Calculated properties

With r2SCAN meta-GGA, we obtain for the (010) surface of LiCaP (Pnma) a surface energy of 0.90 J/m2.

Calculations on the NiAgBi2 (10-10) surface (P-3m1) (no spin) with r²SCAN+rVV10 yield a surface energy of 0.83 J/m2.

With r2SCAN meta-GGA, we obtain for the PrFeCo4 (11-21) surface (P-6m2) a surface energy of 1.87 J/m2.

With r2SCAN meta-GGA, we obtain for the (100) surface of Tl2HgSnS4 (I-42m) a surface energy of 0.17 J/m2.

With r2SCAN meta-GGA, we obtain for the Ba4FeNbO8 (102) surface (P21/c) (remark: perhaps lowered by a distortion) a surface energy of 0.61 J/m2.

With r²SCAN+rVV10, we obtain for the (-112) surface of Au2I3Cl (P-1) a surface energy of 0.23 J/m2.

Calculations on the Dy4CoAl (211) surface (F-43m) with r2SCAN meta-GGA yield a surface energy of 1.27 J/m2.

With r2SCAN meta-GGA, we obtain for the LiAg3O2 (011) surface (Ibam) a surface energy of 0.89 J/m2.

With r2SCAN meta-GGA, we obtain for the LiSr3RuO6 (01-12) surface (R-3c) a surface energy of 1.07 J/m2.

Calculations on the (10-13) surface of Mn2Co3Si (P63/mmc) with r2SCAN meta-GGA yield a surface energy of 2.18 J/m2.

Calculations on the KSnCl3 (310) surface (Pm-3m) with r²SCAN+rVV10 (remark: perhaps lowered by a distortion) yield a surface energy of 0.04 J/m2.

Calculations on the NiRu3Ga4 (001) surface (Pmmm) (no spin) with r2SCAN meta-GGA yield a surface energy of 1.82 J/m2.